CaSc4Pd5 [No. 123], (110) facet, thickness t = 7.0 Å by GGA-PBEsol => work function 3.53 eV
NiAu [No. 129], (001) facet, thickness t = 20.8 Å by optPBE-vdW => work function 5.17 eV
Rh8Pt, (110) film, about 11 Å thick ({100} on the underlying cubic axes), with Au for the outermost Rh by optB88-vdW => work function 5.63 eV
Sr2Pt2In [No. 15], (010) facet, thickness t = 5.9 Å by vdW-DF2 => work function 2.39 eV
AuSnSb [No. 198], (001) facet, thickness t = 13.3 Å by GGA-PBEsol => work function 4.33 eV
BiMnSe3 [No. 11], (010) facet, thickness t = 5.5 Å by HISS (remark: doubtful: this k-mesh is coarse for a metal) => work function 5.52 eV
DyCuOSe [No. 129], (101) facet, thickness t = 3.5 Å by r²SCAN (remark: not the ground state; doubtful: the cell isn't fully relaxed) => work function 3.94 eV
AgCu9 [No. 123], (101) facet, thickness t = 7.7 Å by HSE => work function 4.27 eV
Ca5LaN4 [No. 12], (100) facet, thickness t = 22.7 Å by r²SCAN => work function 3.12 eV
V3Mo2 [No. 166], (11-20) facet, thickness t = 6.3 Å by DFT-LDA => work function 4.54 eV
Hf3NbCN2 [No. 44], (010) facet, thickness t = 11.3 Å by r2SCAN+SOC => work function 3.13 eV
CeCu2Si2, (100) film, about 8 Å thick, with Y for the outermost Ce by r²SCAN => work function 4.26 eV